Computed values

AgPd(SO4)2 [C2/m], (100) surface, ending in O over O and S by r2SCAN meta-GGA -> average surface stress (fxx + fyy)/2 (positive in tension) 1.0 N/m
Ho-Co-Ga compound HoCoGa [No. 62], (101)-oriented surface, Ho termination above Ga by r2SCAN meta-GGA -> average surface stress (fxx + fyy)/2 (positive in tension) 1.4 N/m
(Ga0.75B0.25)2Se3 [No. 9], random solid solution by HSE06 hybrid DFT -> theoretical energy gap including spin-orbit interaction 2.11 eV, theoretical band-gap bowing 0.14 eV
wurtzite BeO [P63mc], F on O's site next to F on O's site by PBE0 (remark: F_O–F_O(-3) may not be converged) -> triple acceptor level (2-/3-) above Ev 8.93 eV
Cs4PbO4 (cesium lead oxide) [No. 14], (101)-oriented surface, 2 O termination above O by r2SCAN+rVV10 -> surface energy per unit area 0.42 J m-2
LuNbO4 (lutetium niobium oxide) [No. 13], Co_Nb center by r2SCAN with HSE06 band edges (remark: further charges may be stable) -> ZPL (e⁻ capture at q = -1) 2.56 eV, reorganization energy for electron capture by the q = -1 defect 0.72 eV, mean phonon energy ħω for electron capture at q = -1 69 meV, S (Huang–Rhys, lower bound) for e⁻ capture at q = -1 10.5, classical electron capture barrier for charge state -1 1.16 eV, emission maximum assuming radiative electron capture by a center of charge -1 1.83 eV
NaCrF6 [Pnma], (101) surface, ending in F over 2 F and Na2Cr by r2SCAN+U -> energy of filled surface states above the top of the valence band 0.28 eV, average surface stress (fxx + fyy)/2 (positive in tension) 0.3 N/m
(011)-oriented C7H6CuMo2N4O7 surface [No. 2], O (out of OH2) termination above 2 H (out of OH2) and N, from the bulk band edges by HSE06 hybrid DFT -> electron affinity 4.99 eV
Sc2FeRh5B2 (scandium iron rhodium boride) [No. 127], (210)-oriented surface, Sc termination above Sc and FeRh3 by r2SCAN meta-GGA -> WF 4.05 eV
ZrNiGe (zirconium nickel germanide) [No. 62], (001)-oriented surface, Ni termination above Ge by r2SCAN meta-GGA -> surface energy per unit area 2.15 J m-2
Sr0.762Ca2.238SnO [Pm-3m], random alloy by r2SCAN+rVV10 -> heat of mixing 16.9 meV atom⁻¹, interaction parameter Ω 0.149 eV per shared site, mass per unit volume 4.14 g/cm^3, relative volume deviation from Vegard's law 0.4 %
Ga4SnSb2Se [I-42m], Sb on Sn's site by HSE06 hybrid DFT -> donor level (+/0) above Ev 0.67 eV, donor level (+/0) below Ec 0.00 eV
MoSbOF9 [P21/c], (001) surface, ending in half a plane of F over half a plane of F and O, from the bulk band edges by HSE06 hybrid DFT -> electron affinity 6.06 eV
zinc-blende CdTe, B interstitial migration, charge state +1 by r2SCAN meta-GGA -> E_mig for 3D diffusion 0.73 eV
Ba2HfO4 [I4/mmm], interstitial Hf by HSE06 hybrid DFT (remark: further charges may be stable) -> transition level (4+/2+) above Ev 3.95 eV, transition level (4+/2+) below Ec 0.90 eV, double donor level (2+/+) above Ev 4.77 eV, double donor level (2+/+) below Ec 0.08 eV
alpha-VIr, v_V^0 center, vanadium-rich environment by r2SCAN meta-GGA -> defect formation enthalpy ΔHf 2.71 eV